DFT results

Formula & Space group & Case & Functional & Computed E$_{g}$ [eV] & experiment \\
\hline
tetragonal K$_{2}$NbO$_{6}$Ta & P4mm, #99 & (001) biaxial strain, ε = -2% & vdW-DF-C09 & 1.53 & unstrained KTa0.5Nb0.5O3 (alloy): band gap = 3.6 eV \\